Calculated properties

K3Cu3Ta2Se8 (C2/c); r2SCAN+rVV10; distance between the nearest tantalum and selenium atoms: 2.39 angstrom; distance between the nearest copper and selenium atoms: 2.42 angstrom; distance between the nearest potassium and selenium atoms: 3.29 angstrom
Pd2RhTe4 (C2/m); r2SCAN; average Bader volume of Pd: 18.2 Å3; average Bader volume of Rh: 17.4 Å3; average Bader volume of Te: 26.7 Å3
potassium copper phosphate (#64); r2SCAN+U; energy above the convex hull: 0.0 meV per atom; ρ: 3.21 g/cc
Eu2H3Br (#164); r2SCAN; number of 5d electrons per europium atom in filled states: 1.3; DOS-weighted average of E − E_VBM over occupied Eu 5d states: -5.12 eV; number of 4f electrons per europium atom in filled states: 6.9; DOS-weighted average of E − E_VBM over occupied Eu 4f states: -0.88 eV; number of 1s electrons per hydrogen atom in filled states: 1.1; DOS-weighted average of E − E_VBM over occupied H 1s states: -4.94 eV
NaCaTiTaO6 (#7); r2SCAN; electron effective mass m*: 0.86 m_0
Y5RhAu2 (#55); r2SCAN; average Bader volume of Y: 17.7 Å3; average Bader volume of Rh: 37.8 Å3; average Bader volume of Au: 37.8 Å3
La2In3Al2 (#12); r2SCAN; ρλ figure of merit along the worst transport axis: 47.1 ×10⁻¹⁶ Ω m²
Na6CaI8 (#225); HSE06; calculated band gap Eg: 4.88 eV
Hf2ZnGa3 (#65); r2SCAN; mean Bader effective charge QB of Hf: 1.20 e; mean Bader effective charge QB of Zn: -0.33 e; mean Bader effective charge QB of Ga: -0.69 e
InSnSe3 (#2); r2SCAN+rVV10; average Bader volume of In: 18.1 Å3; average Bader volume of Sn: 20.1 Å3; average Bader volume of Se: 33.1 Å3
TiTa6Nb (#38); r2SCAN; distance between the nearest tantalum and niobium atoms: 2.84 angstrom; NN Ta–Ta separation: 2.85 angstrom; distance between the nearest titanium and niobium atoms: 2.86 angstrom
Sc11Si10 (I4/mmm); r2SCAN; mean Bader effective charge QB of Sc: 1.49 e; mean Bader effective charge QB of Si: -1.64 e